Computed values

We ran SevenNet-0 (machine-learned potential) on Ti2NbN3 [C2/m, no. 12] and found that its volume is 10.1 Å³/atom.